Simulation summary

r²SCAN run on Cu3Au-type PtCu3 finished: G = 61.1 GPa, E = 166 GPa, Poisson's ratio (μ) = 0.36, mass density = 12.8 g cm⁻³, bulk modulus of elasticity = 190 GPa, universal anisotropy index A^U = 1.2